Calculated properties

(101)-oriented alpha-cristobalite SiO2 with a silanol number of 4.9 OH/nm2 (all single silanols), reaction Ga-O-H* + ZnEt2 → Ga-O-ZnEt* + C2H6 (next cycle's ligand exchange; following O-H* + GaMe3 → O-GaMe2* + CH4 and then O-GaMe2* + H2O → O-GaMe(OH)* + CH4 and then O-GaMe(OH)* + H2O → O-Ga(OH)2* + CH4; the grafted Ga is bonded to one O and one OH of the surface), lateral cell size 1.63 nm² by transition-state theory on rev-vdW-DF2//r²SCAN+rVV10 (remark: r2SCAN+rVV10 missed its lab check on barriers; the starting surface has a lower form) => log_10 r for barrier crossing from the gas phase (r in s⁻¹ per unoccupied site, p = 1 Torr, T = 100 °C) -2.7, log_10 r for barrier crossing from the gas phase (r in s⁻¹ per unoccupied site, p = 1 Torr, T = 200 °C) -2.1, log_10 r for barrier crossing from the gas phase (r in s⁻¹ per unoccupied site, p = 1 Torr, T = 300 °C) -1.6, log_10 r for barrier crossing from the gas phase (r in s⁻¹ per unoccupied site, p = 1 Torr, T = 400 °C) -1.3, log10(k/s⁻¹) from the adsorbed state at 100 °C 3.1, log10(k/s⁻¹) from the adsorbed state at 200 °C 5.2